First-principles data

B3LYP+SOC gives CdIn₂GeSbAs₃ (Cm) (+1.5% axial strain along [010] at fixed cross-section) (remark: doubtful) a theoretical direct gap E_g,dir of 0.416 eV.
HSE gives KYO₂ (P6₃/mmc) a theoretical direct gap E_g,dir of 5.754 eV.